Computed values

- MoTa4V (I4/mmm): MACE-MPA-0 (machine-learned potential) shear modulus (Hill average) 49.30 GPa, Young's modulus (Hill average) 137.5 GPa, highest zone-centre vibration of the computed cell 201.4 cm⁻¹, energy of mixing from Ta2Mo and Ta2V in the P4/mmm structure 3.030 meV/atom, Poisson's ratio (Hill average) 0.395, longitudinal speed of sound in a polycrystal 4.486 km/s
- Al5Co2Cu2Ir (C2/m): SevenNet-0 (machine-learned potential) shear modulus (Hill average) 37.56 GPa, Young's modulus (Hill average) 101.1 GPa, Poisson's ratio (Hill average) 0.346, longitudinal speed of sound in a polycrystal 4.805 km/s, transverse speed of sound in a polycrystal 2.332 km/s, elastic Debye temperature 325.6 K
- AgCu2 (P3112): MACE-MPA-0 (machine-learned potential) shear modulus (Hill average) 32.85 GPa, Young's modulus (Hill average) 89.81 GPa, elastic constant C11 167.0 GPa, elastic constant C12 92.16 GPa, elastic constant C13 75.64 GPa, elastic constant C33 190.7 GPa
- H4NiRb2 (I4/mmm): PET-OMat-S (machine-learned potential) shear modulus (Hill average) 6.64 GPa, Young's modulus (Hill average) 17.15 GPa, elastic constant C11 21.14 GPa, elastic constant C12 10.59 GPa, elastic constant C13 7.81 GPa, elastic constant C33 29.49 GPa
- TiMo8 (C2/m): EAM (force field) shear modulus (Hill average) 113.5 GPa, Young's modulus (Hill average) 293.8 GPa, Poisson's ratio (Hill average) 0.294, longitudinal speed of sound in a polycrystal 6.392 km/s, transverse speed of sound in a polycrystal 3.453 km/s, elastic Debye temperature 457.3 K
- ordered Mg0.25Hg0.5Zn0.25S (P3m1): PET-MAD-S 1.6 (machine-learned potential) shear modulus (Hill average) 17.90 GPa, Young's modulus (Hill average) 48.78 GPa, elastic constant C11 80.46 GPa, elastic constant C12 47.87 GPa, elastic constant C13 42.44 GPa, elastic constant C33 106.9 GPa
- Li2MgCoF6 (R3): HSE06 shear modulus (Hill average) 40.87 GPa, Young's modulus (Hill average) 104.4 GPa, elastic constant C11 135.9 GPa, elastic constant C12 52.59 GPa, elastic constant C13 49.29 GPa, elastic constant C33 129.4 GPa
- FeGa3N4 (P-43m): PBEsol (remark: not the ground state) shear modulus (Hill average) 85.75 GPa, Young's modulus (Hill average) 222.6 GPa, highest zone-centre vibration of the computed cell 646.9 cm⁻¹, largest spin moment on one atom 3.731 μB, energy of mixing from GaN and FeN in the F-43m structure 212.2 meV/atom, Poisson's ratio (Hill average) 0.298
- CaCsF2H (P4/mmm): PET-MAD-S 1.6 (machine-learned potential) shear modulus (Hill average) 28.69 GPa, Young's modulus (Hill average) 69.89 GPa, elastic constant C11 108.1 GPa, elastic constant C12 22.83 GPa, elastic constant C13 13.97 GPa, elastic constant C33 66.54 GPa
- CuFe2Zr3 (P4/mmm): PET-OMat-S (machine-learned potential) shear modulus (Hill average) 43.03 GPa, Young's modulus (Hill average) 116.1 GPa, elastic constant C11 201.9 GPa, elastic constant C12 87.02 GPa, elastic constant C13 98.14 GPa, elastic constant C33 186.6 GPa
- Ge2Mn2Zr (I4/mmm): PET-OMat-S (machine-learned potential) shear modulus (Hill average) 54.66 GPa, Young's modulus (Hill average) 144.3 GPa, elastic constant C11 167.4 GPa, elastic constant C12 129.5 GPa, elastic constant C13 98.28 GPa, elastic constant C33 215.1 GPa
- CoFe2Ni3 (Cmmm): MACE-MPA-0 (machine-learned potential) shear modulus (Hill average) 95.44 GPa, Young's modulus (Hill average) 245.7 GPa, Poisson's ratio (Hill average) 0.287, longitudinal speed of sound in a polycrystal 6.134 km/s, transverse speed of sound in a polycrystal 3.353 km/s, elastic Debye temperature 496.1 K
- ordered BaS0.5Te0.5 (Pmmn): PET-OMAD-S (machine-learned potential) shear modulus (Hill average) 20.11 GPa, Young's modulus (Hill average) 51.02 GPa, Poisson's ratio (Hill average) 0.268, longitudinal speed of sound in a polycrystal 3.599 km/s, transverse speed of sound in a polycrystal 2.025 km/s, elastic Debye temperature 201.7 K
- Ta4W5 (P-3m1): EAM (force field) shear modulus (Hill average) 109.9 GPa, Young's modulus (Hill average) 287.3 GPa, elastic constant C11 405.7 GPa, elastic constant C12 178.6 GPa, elastic constant C13 165.0 GPa, elastic constant C33 409.4 GPa
- Pt3NiAl5 (P3m1): PET-OMat-S (machine-learned potential) shear modulus (Hill average) 20.05 GPa, Young's modulus (Hill average) 57.17 GPa, elastic constant C11 155.4 GPa, elastic constant C12 109.8 GPa, elastic constant C13 114.8 GPa, elastic constant C33 170.4 GPa
- Co4NiPd (P-6m2): EAM (force field) shear modulus (Hill average) 57.71 GPa, Young's modulus (Hill average) 155.9 GPa, elastic constant C11 258.5 GPa, elastic constant C12 153.9 GPa, elastic constant C13 115.7 GPa, elastic constant C33 282.8 GPa
- Mo3Ni (Pm-3n): PET-OMat-S (machine-learned potential) shear modulus (Hill average) 84.99 GPa, Young's modulus (Hill average) 227.8 GPa, elastic constant C11 395.5 GPa, elastic constant C12 159.4 GPa, elastic constant C44 68.05 GPa, highest zone-centre vibration of the computed cell 286.2 cm⁻¹
- TiRu2Si (Fm-3m): r²SCAN shear modulus (Hill average) 149.0 GPa, Young's modulus (Hill average) 376.7 GPa, elastic constant C11 498.8 GPa, elastic constant C12 149.4 GPa, elastic constant C44 134.0 GPa, Poisson's ratio (Hill average) 0.264
- Ge2Zr3 (P4/mbm): PET-OMat-S (machine-learned potential) shear modulus (Hill average) 74.71 GPa, Young's modulus (Hill average) 184.9 GPa, elastic constant C11 234.0 GPa, elastic constant C12 54.53 GPa, elastic constant C13 76.83 GPa, elastic constant C33 177.3 GPa
- CdKLiO2 (C2/m): PBEsol shear modulus (Hill average) 19.98 GPa, Young's modulus (Hill average) 53.29 GPa, highest zone-centre vibration of the computed cell 508.3 cm⁻¹, Poisson's ratio (Hill average) 0.334, longitudinal speed of sound in a polycrystal 4.375 km/s, transverse speed of sound in a polycrystal 2.185 km/s
- Ca2Pd3Sb (P63/mmc): PET-OMat-S (machine-learned potential) shear modulus (Hill average) 32.09 GPa, Young's modulus (Hill average) 84.88 GPa, elastic constant C11 129.0 GPa, elastic constant C12 50.82 GPa, elastic constant C13 51.53 GPa, elastic constant C33 153.5 GPa
- Rh2V (Pnma): PET-OMat-S (machine-learned potential) shear modulus (Hill average) 69.49 GPa, Young's modulus (Hill average) 189.2 GPa, Poisson's ratio (Hill average) 0.362, longitudinal speed of sound in a polycrystal 5.599 km/s, transverse speed of sound in a polycrystal 2.606 km/s, elastic Debye temperature 363.5 K
- As4Cd (P21/c): MACE-MPA-0 (machine-learned potential) shear modulus (Hill average) 15.69 GPa, Young's modulus (Hill average) 42.46 GPa, Poisson's ratio (Hill average) 0.353, longitudinal speed of sound in a polycrystal 3.543 km/s, transverse speed of sound in a polycrystal 1.689 km/s, elastic Debye temperature 193.7 K
- BiO8SbY2 (Cmmm): SevenNet-0 (machine-learned potential) shear modulus (Hill average) 59.02 GPa, Young's modulus (Hill average) 154.6 GPa, Poisson's ratio (Hill average) 0.309, longitudinal speed of sound in a polycrystal 5.910 km/s, transverse speed of sound in a polycrystal 3.104 km/s, elastic Debye temperature 425.0 K
- GeSi5TaTi2 (P1): PET-OMAD-S (machine-learned potential) shear modulus (Hill average) 104.9 GPa, Young's modulus (Hill average) 254.6 GPa, highest zone-centre vibration of the computed cell 379.9 cm⁻¹, energy of mixing from Ti2TaGe6 and Ti2TaSi6 in the C222 structure 6.199 meV/atom, Poisson's ratio (Hill average) 0.214, longitudinal speed of sound in a polycrystal 6.737 km/s
- Ga6AlN7 (I-4m2): SevenNet-l3i5+D3(BJ) (machine-learned potential) shear modulus (Hill average) 92.32 GPa, Young's modulus (Hill average) 236.7 GPa, elastic constant C11 337.1 GPa, elastic constant C12 57.12 GPa, elastic constant C13 147.9 GPa, elastic constant C33 245.8 GPa
- Fe2NNiZn (P4/mmm): SevenNet-0 (machine-learned potential) shear modulus (Hill average) 34.83 GPa, Young's modulus (Hill average) 97.85 GPa, elastic constant C11 296.0 GPa, elastic constant C12 124.2 GPa, elastic constant C13 143.2 GPa, elastic constant C33 176.9 GPa
- BaCa2MgSe4 (Cmcm): SevenNet-l3i5 (machine-learned potential) shear modulus (Hill average) 13.85 GPa, Young's modulus (Hill average) 37.43 GPa, Poisson's ratio (Hill average) 0.351
- tetragonal germanium disulphide (I-42d): LDA (remark: doubtful: it relaxed to a cell whose proportions differ from the given one's by over 8%) shear modulus (Hill average) 20.18 GPa, Young's modulus (Hill average) 49.51 GPa, elastic constant C11 50.97 GPa, elastic constant C12 4.50 GPa, elastic constant C13 33.44 GPa, elastic constant C33 62.09 GPa [experiment: GeS2 (amorphous): shear modulus 8.9 GPa, Young's modulus 20 GPa]
- Ag5Cu2 (I4/mmm): PET-MAD-S 1.6 (machine-learned potential) shear modulus (Hill average) 31.81 GPa, Young's modulus (Hill average) 85.84 GPa, elastic constant C11 143.2 GPa, elastic constant C12 58.34 GPa, elastic constant C13 86.93 GPa, elastic constant C33 105.0 GPa
- AlPt2Ti (P4/mmm): EAM (force field) (remark: doubtful: it relaxed to a cell whose proportions differ from the given one's by over 8%) shear modulus (Hill average) 46.55 GPa, Young's modulus (Hill average) 128.6 GPa, elastic constant C11 256.9 GPa, elastic constant C12 128.8 GPa, elastic constant C13 159.6 GPa, elastic constant C33 214.6 GPa
- Al2Co2Ti (I4mm): PET-OMat-S (machine-learned potential) shear modulus (Hill average) 79.56 GPa, Young's modulus (Hill average) 202.7 GPa, elastic constant C11 240.6 GPa, elastic constant C12 91.47 GPa, elastic constant C13 120.2 GPa, elastic constant C33 198.9 GPa